Calculated properties

Compound	Space group	Method	E_f [eV/atom]
Hf3NbC4	P4/mmm	PET-MAD-S 1.6 (machine-learned potential)	-1.02